Compound & Case & Theory & Remark & ε(+2/0) − E_VBM (monoclinic HfO2) [eV] & E_CBM(monoclinic HfO2) − ε(+2/0) [eV] & Fermi level above the amorphous SiO2 VBM at which charge states +2 and 0 have equal formation energy [eV] & Trap depth below the conduction band of amorphous SiO2, +2/0 transition [eV] \\
\hline
Hf on Si's site near the interface of monoclinic HfO2(001) on amorphous SiO2 & 2.6 Å deep in the a-SiO2 layer measured from interface 2, bonded to 4 O & HSE06 hybrid DFT & one site in one model; includes a wider rearrangement of the stack; involves a charge at which the stack's own anions bond to each other; its depth differs with its charge; this method missed its lab check & 1.42 & 4.26 & 2.03 & 5.44 \\